Computed values

zinc metagermanate ilmenite(11-20), 10.1-Å-thick slab; PBE; surface energy γ: 1.06 J/m^2
Mg5S3Se2(010) (space group Cm, no. 8), 8.2-Å-thick slab; PET-MAD-S 1.6 (machine-learned potential); surface energy γ: 0.61 J/m^2
TaNbO5(100) (space group Pmn2_1, no. 31), 9.6-Å-thick slab; PBE+rVV10L (remark: doubtful: it includes the strain energy of another functional's geometry); surface energy γ: 0.85 J/m^2
CuO (space group P42/mmc), (101) surface, 5.1 Å film; PET-MAD-S 1.6 (machine-learned potential); surface energy γ: 0.67 J/m^2
NiCu5(100) (space group C2/m, no. 12), 8.2-Å-thick slab; r2SCAN+rVV10 (remark: doubtful: it includes the strain energy of another functional's geometry); surface energy γ: 1.92 J/m^2
CdSb-type zinc monoarsenide(001), 11.5-Å-thick slab; r2SCAN (remark: doubtful: it includes the strain energy of another functional's geometry); surface energy γ: 0.51 J/m^2
CaV2O6 (calcium metavanadate) (space group C2/m, no. 12), (010)-oriented surface, 5.5-Å-thick slab; PET-MAD-S 1.6 (machine-learned potential); surface energy γ: 0.41 J/m^2
PtPdSi2 (space group Pmn21), (100) surface, 8.8 Å film; PBEsol; surface energy γ: 1.68 J/m^2
MoGeSi(110) (space group I4mm, no. 107), 6.9-Å-thick slab; SevenNet-l3i5 (machine-learned potential); surface energy γ: 1.39 J/m^2
orthorhombic nickel germanide(100) (space group Pnma, no. 62), 5.3-Å-thick slab; PBE (remark: doubtful: it includes the strain energy of another functional's geometry); surface energy γ: 1.68 J/m^2
GaAlPSb(11-20) (space group R3m, no. 160), 6.1-Å-thick slab; PBEsol; surface energy γ: 0.69 J/m^2
chalcopyrite CuGaS2 (space group I-42d), (110) surface, 3.8 Å film; PET-OMat-S (machine-learned potential); surface energy γ: 0.33 J/m^2
Y2Ni2Al(100) (space group Immm, no. 71), 8.3-Å-thick slab; PET-OMat-S (machine-learned potential); surface energy γ: 1.34 J/m^2
SnGeO4 (space group Cmmm), (010) surface, 16.4 Å film; r2SCAN (remark: doubtful: it includes the strain energy of another functional's geometry); surface energy γ: 1.34 J/m^2
PdNiGeSi(100) (space group Pmn2_1, no. 31), 6.7-Å-thick slab; PBE; surface energy γ: 1.26 J/m^2
Hf2Zr4C3N3(100) (space group C2/m, no. 12), 4.9-Å-thick slab; SevenNet-0 (machine-learned potential); surface energy γ: 2.91 J/m^2